First-principles data

Q: What does r2SCAN with semicore states give for an O atom (bonded to 2 In and 1 Zn at 1.95 to 2.16 Å) in amorphous InZnO_x (In/Zn = 2/1) (quenched sample no. 1, free of defects) (remark: such values missed their lab check; a learned potential made the glass)?
A: The C_Q(¹⁷O) is 4.96 MHz.

Task: estimate the DFT (r2SCAN) result for an O atom (bonded to 2 Ga and 2 Zn; 2.44 Å from the defect) at interstitial H (charge -1; as H on metal; nearest metals Zn at 1.7 Å, Ga at 1.8 Å, Zn at 2.7 Å, Ga at 2.9 Å and Zn at 3.0 Å) in am-InGaZnO₄ (remark: such values missed their lab check; a learned potential made the glass; usually not the lowest form at this charge; the sign means little, as η is near 1).
Answer: C_Q(¹⁷O) -2.73 MHz and electric-field-gradient (EFG) asymmetry η 0.93